{"compound": "rearranged OH-terminated amorphous SiO2 after adsorption of 0.7 HCl/nm²", "system": "reaction HCl(g) → HCl(surface, split or whole), 1.45 nm² cell", "method": "(RPA+rSE)@PBEsol//r2SCAN+rVV10", "remark": "not checked against measurements; one patch of a glass that a learned potential made", "mean reaction energy (from zero up to this coverage) [eV]": -0.44}
{"compound": "bare copper(111)", "system": "reaction [C4H9S]* + Hf(NO3)4 → NO3* + [C4H9S]Hf(NO3)3 at a full inhibitor layer of butanethiol (bound by BuSH → C4H9S* + ½ H2; 6.1 per nm²), less one molecule per cell,, 1.48 nm² cell, gas at 10 Pa", "method": "transition-state theory on optB88-vdW//r2SCAN+rVV10", "remark": "not checked against measurements; from a constrained structure, not a true saddle; the adsorbed precursor is ionized, so this holds only at about one per cell; the products lie above the transition state; with estimated vibrations", "log10 of the net rate per site in s⁻¹, ignoring competing reactions (150 °C)": -15.0, "log10 of the net rate per site in s⁻¹, ignoring competing reactions (250 °C)": -12.2, "log10 of the net rate per site in s⁻¹, ignoring competing reactions (350 °C)": -10.3}
{"compound": "O_i defect in an MIM stack, Pt(111)/a-SiO2/Pt(111)", "system": "1.0 Å from the electrode's outer plane at interface 2, 9.9×10¹³ per cm²", "method": "DFT (PBEsol)", "remark": "one site in one model", "number of Bader electrons that the electrode gains from the defect": -0.68, "Bader charge of the O atom [e]": -0.70}
{"compound": "the reaction CH3* → CH2* + H* on Al-terminated Al3Ta(110)", "method": "rev-vdW-DF2", "remark": "not checked against measurements", "reaction energy (each species adsorbed separately) [eV]": 0.58}
{"compound": "interstitial H in amorphous In-Zn-O with an In/Zn atomic ratio of 1/1", "system": "162-atom sample no. 5", "method": "HISS + transition-state theory with r2SCAN prefactors", "remark": "a learned potential made the glass; the activation energy is too high, to judge by measurements", "activation energy of the defect's diffusivity (charge +1, 100 to 400 °C) [eV]": 1.28, "log10 of the diffusivity's Arrhenius prefactor in cm²/s (charge +1, 100 to 400 °C)": -1.0}
{"compound": "clean (0001) surface of ruthenium", "system": "band of the in-plane vibration of H bonded to three Ru (the lower in wavenumber of 2 such; one mode per cell) at the reacting site after the step aniline → NHPh* + H* (aniline dissociates at a bond to H), 1.0 nm² cell", "method": "rev-vdW-DF2", "remark": "not checked against measurements; the product may have lower forms", "infrared intensity (per cell, field normal to the surface) [km/mol]": 0.4}
{"compound": "CNC(CH3)NC(a) → CNC(CH2)NC(a) + H(a) on the Rh(111) surface with a preadsorbed oxygen density of 9.9 atoms/nm²", "system": "1.01 nm² cell", "method": "harmonic transition-state theory on RPBE//rev-vdW-DF2", "remark": "the layer rearranges into a higher form than its reference, and a lower one may exist; the search may have missed a lower arrangement of the layer", "log10 of the forward rate constant in s⁻¹ (200 °C)": -15.1, "log10 of the forward rate constant in s⁻¹ (300 °C)": -10.4, "log10 of the forward rate constant in s⁻¹ (400 °C)": -7.1, "log10 of the backward rate constant in s⁻¹ (300 °C, per site at unit coverages)": -0.5}
{"compound": "4H-SiC", "system": "N_{i} defect, net spin 1 μB at charge +2 and 0 μB at charge +1", "method": "DFT (r2SCAN)", "remark": "one charge would lose its carrier to a band; such values missed their lab check", "emission width at 0 K (electron capture at charge +2) [eV]": 0.45}
{"compound": "amorphous HfO2 with 6.7 OH/nm²", "system": "HfCl4 adsorbed on a full inhibitor layer of butylphosphonic acid (bound by BuPO3H2 + OH* → PC4H10O3* + H2O; 3.3 per nm²), 1.19 nm² cell", "method": "ωB97M-V//r2SCAN+rVV10", "remark": "not checked against measurements; it binds more strongly between the inhibitors; one patch of a glass that a learned potential made", "molecular adsorption energy (negative if bound) [eV]": -1.57}
{"compound": "In-Ga-Zn oxide (amorphous, 4:1:1 metal atomic ratio)", "system": "O atom (neighbours In at 2.16 Å (which has 6 O), In at 2.17 Å (6 O), In at 2.25 Å (5 O), In at 2.45 Å (6 O)), defect-free, quenched sample 3", "method": "r2SCAN ΔSCF", "remark": "not checked against measurements; a learned potential made the glass", "core-level O 1s binding-energy shift (relative to its element's mean in the defect-free film) [eV]": -0.17}
{"compound": "iPrOH adsorbed on Mo(110), with half a layer of O in threefold hollows (2×1)", "system": "coverage 0.89 per nm², intact", "method": "rev-vdW-DF2", "remark": "not checked against measurements", "adsorption energy (negative if bound) [eV]": -1.04}
{"compound": "In-Ga-Zn oxide (amorphous, 2:3:1 metal atomic ratio)", "system": "O atom (neighbours Ga at 1.87 Å (which has 3 O), Ga at 1.89 Å (4 O), Ga at 1.91 Å (4 O); 3.02 Å from the defect) at an O vacancy (charge +1; the missing O was bonded to 1 In and 2 Ga; nearest metals Ga at 1.7 Å, In at 2.1 Å, Ga at 2.6 Å, Ga at 2.6 Å and Ga at 3.4 Å)", "method": "LAK on r2SCAN geometries", "remark": "a learned potential made the glass; this form is never the stable one in HSE06", "net s spin on the atom (in its PAW sphere) [electrons]": 0.006, "net p spin on the atom (in its PAW sphere) [electrons]": 0.035}
{"compound": "Rh(cyclo[CCHCHCHCH])(CO)2 adsorbed on Si-terminated MnP-type RhSi(011) (axes b < a < c)", "method": "rev-vdW-DF2", "shortest bond from adsorbate Rh to surface Si [Å]": 2.41, "shortest bond from adsorbate Rh to surface Rh [Å]": 2.77, "shortest bond from adsorbate C to surface Rh [Å]": 2.11, "shortest bond from adsorbate C to surface Si [Å]": 1.96, "longest Rh-C bond length within the adsorbate [Å]": 2.18, "longest C-C bond length within the adsorbate [Å]": 1.54}
{"compound": "gaseous Si(SiMe3)Cl3", "system": "name: trichloro(trimethylsilyl)silane", "method": "r2SCAN-D4//ωB97X-D3(BJ)", "adiabatic ionization energy [eV]": 8.58}
{"compound": "clean (0001) surface of cobalt", "system": "C atom (bonded to H and 2 O) of intact adsorbed HCOOH, coverage 1.19 per nm²", "method": "RPBE ΔSCF on r2SCAN+rVV10 geometries", "core-level C 1s binding energy (from the Fermi level, calibrated to one measured line) [eV]": 287.23}
{"compound": "amorphous InGaZnO4", "system": "O atom (bonded to 1 In and 3 Zn; 2.97 Å from the defect) at an O vacancy (charge +2; the missing O was bonded to 1 In, 1 Ga and 1 Zn; nearest metals Ga at 2.1 Å, Zn at 2.1 Å, In at 2.5 Å, Ga at 3.0 Å and Zn at 3.4 Å)", "method": "LAK on r2SCAN geometries", "remark": "such values missed their lab check; a learned potential made the glass", "quadrupole coupling C_Q of ¹⁷O [MHz]": 2.05}
{"compound": "the gas-phase ligand exchange SiH2Cl2 + Al(CH3)3 → SiH2ClCH3 + Al(CH3)2Cl", "method": "PW6B95-D3(BJ)//ωB97X-D3(BJ)", "remark": "not checked against measurements", "reaction enthalpy at 298 K [kJ/mol]": -86.6}
{"compound": "interstitial O in amorphous In-Zn-O with an In/Zn atomic ratio of 2/1", "system": "at a site where it rests at charge 0 as a peroxide ion, with O bonded to In at 2.26 Å, In at 2.31 Å, In at 2.34 Å, and O bonded to In at 2.22 Å, In at 2.33 Å, Zn at 2.47 Å", "method": "DD-PBE0", "remark": "a learned potential made the glass; not checked against measurements, and a related check on crystals missed; one site in one model", "transition level below conduction band (0/-2) [eV]": 0.91, "transition level above valence band (0/-2) [eV]": 1.71}
{"compound": "GaN(0001) with three NH2 and one NH3 per four surface Ga atoms (one adsorbate on each)", "system": "band of the wag of NH2 bonded to Ga (mixed with the rock of NH2 bonded to Ga; the highest in wavenumber of 3 such; 6 modes per cell), 1.0 nm² cell", "method": "r2SCAN+rVV10", "remark": "not checked against measurements; the slab has an unscreened polarization field", "infrared intensity (per cell, field normal to the surface) [km/mol]": 59}
{"compound": "MoF4 adsorbed on Si-terminated tetragonal MoSi2(112)", "method": "rev-vdW-DF2", "remark": "some starts fell apart, so it may be short-lived", "zero-point energy change on adsorption [eV]": 0.05, "net Bader charge on the adsorbate [e]": -1.24, "work function change on adsorption (one adsorbate per 1.24 nm²) [eV]": 0.39, "highest harmonic wavenumber of the adsorbate [cm-1]": 644}
{"compound": "the aqueous cleavage of the Ge-H bond of GeH(SiH3)2-H (a cluster model of SiGe) by F⁻", "system": "3 further explicit waters, etchant at 1 mol/L, direct path with no adduct", "method": "DLPNO-CCSD(T)/CBS//B3LYP-D4 plus ωB97M-V/SMD solvation", "remark": "this method missed its lab check", "Gibbs energy of the reactant complex relative to the separated reactants (25 °C) [kJ/mol]": 38.9, "Gibbs energy of the transition state relative to the separated reactants (Ge-O forms, Ge-H breaks and H transfer, 25 °C) [kJ/mol]": 201.1, "Gibbs energy of the product complex relative to the separated reactants (25 °C) [kJ/mol]": 68.9}
{"compound": "gas-phase dissociative electron attachment e⁻ + Li(dmae) → Li⁻ + dmae", "system": "dmae: 2-dimethylaminoethoxo", "method": "ωB97M-V//ωB97X-D3(BJ)", "remark": "not checked against measurements", "thermochemical threshold energy at 0 K [eV]": 3.79}
{"compound": "D022 HfGa3", "system": "r2SCAN structure", "method": "DFT (PBEsol)", "mean Fermi velocity [×10⁵ m/s]": 8.78}
{"compound": "Zr-site vacancy in a freestanding monolayer of the 1T polytype of ZrSe2", "method": "rev-vdW-DF2", "remark": "depends on the cell's size; not checked against measurements", "formation energy when neutral (from hcp Zr) [eV]": 5.84, "formation energy when neutral (Zr-rich) [eV]": 5.84, "formation energy when neutral (Se-rich) [eV]": 1.95}
{"compound": "hydroxylated monoclinic ZrO2(-111) facet bearing 4.5 bridging OH groups per square nanometer", "system": "reaction [C4H10O3P]H* + HfCl4 → [C4H10O3P]HfCl3* + HCl at a full inhibitor layer of butylphosphonic acid (bound by BuPO3H2 + OH* → PC4H10O3* + H2O; 4.5 per nm²), 1.33 nm² cell, gas at 10 Pa", "method": "transition-state theory on rev-vdW-DF2//r2SCAN+rVV10", "remark": "not checked against measurements; an unconfirmed saddle; the reference layer relaxed to a lower form; with estimated vibrations", "Arrhenius activation energy of the reaction from the adsorbed state (250 °C) [eV]": 1.32, "log10 of the rate constant of the reaction from the adsorbed state in s⁻¹ (250 °C)": 0.4, "log10 of the reaction probability per collision (250 °C)": -7.8}
{"compound": "reaction IrClBr(g) → IrBr(g) + Cl(g)", "method": "CCSD(T)//ωB97X-D3(BJ)", "remark": "not checked against measurements", "bond dissociation energy at 0 K [eV]": 3.92}
{"compound": "Au", "space_group": "Fm-3m, cubic", "system": "in shear on (110) along [001], other stresses relaxed", "method": "RPBE", "true shear stress (at 1.4% shear strain) [GPa]": 0.29, "true shear stress (at 3.5% shear strain) [GPa]": 0.73, "true shear stress (at 7% shear strain) [GPa]": 1.33}
{"compound": "the gas-phase protolysis Ir(EtCp)(cod) + CH3OH → Ir(CH3O)(cod) + EtCpH", "system": "EtCpH: 1-ethylcyclopentadiene, cod: 1,5-cyclooctadiene", "method": "transition-state theory with Eckart tunneling on ωB97M-V//ωB97X-D3(BJ)", "remark": "this method missed its lab check on rates; in ωB97M-V at 300 °C it's limited by the products' separation, so only an upper bound; part of the path wasn't followed, so the barrier may be higher", "log10 of the rate constant in cm³ molecule⁻¹ s⁻¹ (100 °C, high-pressure limit)": -35.5, "log10 of the rate constant in cm³ molecule⁻¹ s⁻¹ (200 °C, high-pressure limit)": -29.6, "log10 of the rate constant in cm³ molecule⁻¹ s⁻¹ (300 °C, high-pressure limit)": -26.0, "log10 of the rate constant in cm³ molecule⁻¹ s⁻¹ (400 °C, high-pressure limit)": -24.0}
{"compound": "gas-phase reaction SiF2Cl2 → SiF2Cl + Cl", "method": "a collision-limit estimate on ωB97M-V//PBE0-D3(BJ)", "remark": "not checked against measurements", "log10 of an upper bound on the high-pressure rate constant in s⁻¹ (200 °C)": -36.2, "log10 of an upper bound on the high-pressure rate constant in s⁻¹ (300 °C)": -26.8, "log10 of an upper bound on the high-pressure rate constant in s⁻¹ (400 °C)": -20.3}
{"compound": "α-Al2O3", "system": "Cu_{Al} defect, charge +1, spin 1/2, about C1 symmetry, nucleus: O with 1 Cu at 1.89 Å and 3 Al at 1.90 to 2.03 Å, 1.89 Å from the atom with the most spin", "method": "DD-PBE0 on HSE06 geometries", "isotropic ¹⁷O hyperfine coupling a [MHz]": -6.32, "axial ¹⁷O hyperfine coupling b (A∥ = a + 2b) [MHz]": 10.4, "quadrupole coupling eQVzz/h of ¹⁷O [MHz]": -8.61, "net spin on the atom (in its Voronoi cell) [electrons]": -0.068}
{"compound": "In-Ga-Zn oxide (amorphous, 3:2:1 metal atomic ratio)", "system": "In atom (bonded to 5 O; 3.79 Å from the defect) at an O vacancy (charge 0; the missing O was bonded to 2 In and 1 Ga; nearest metals In at 1.8 Å, In at 2.3 Å, Ga at 2.6 Å, Ga at 3.0 Å and Ga at 3.3 Å)", "method": "DFT (r2SCAN)", "remark": "such values missed their lab check, which had only other elements; a learned potential made the glass; it may ionize in a larger cell", "quadrupole coupling C_Q of ¹¹⁵In [MHz]": -162, "field-gradient asymmetry η": 0.87}
{"compound": "polar Pca2₁ phase of Hf0.5Zr0.5O2 with 12.5 cat.% Nd and compensating vacancies on 3.12% of O sites", "system": "stress-free, one quasi-random Hf14Zr14Nd4O62 cell", "method": "DFT (PBEsol)", "remark": "not checked against measurements", "Hill bulk modulus [GPa]": 193, "Hill shear modulus [GPa]": 82}